Compound; Symmetry; Functional; ρ × λ (worst axis) [×10⁻¹⁶ Ω m²]
Al2Pd2Rh; No. 65; r2SCAN; 22.2